[AM05] orthorhombic Cu3La3Pd (space group Imm2, #44), Cu_La^{0} defect (12-fold site), 35 atoms/cell: density of states N(E) averaged over approximately E_F ± 0.4 eV = 0.809 states/eV per atom
[LDA] BaH2I2O7 (space group C2/c), As substituting for O (site 4 of 4), 1 in 14: total spin magnetic moment of the cell = 1 Bohr magnetons, maximum atom-resolved spin moment = 0.275 Bohr magnetons
[PBEsol] Ti2NbCo3 (space group Imma): Debye temperature (elastic) = 443.6 K
[SevenNet-l3i5 (machine-learned potential)] tetragonal Br2Cl4OsRb2 (space group I4/mmm, #139): isotropic shear modulus μ (Hill approximation) = 3.91 GPa, Young's modulus (Voigt–Reuss–Hill average) = 10.34 GPa, elastic constant C11 = 16.02 GPa, elastic constant C12 = 5.91 GPa, elastic constant C13 = 7.86 GPa, elastic constant C33 = 12.78 GPa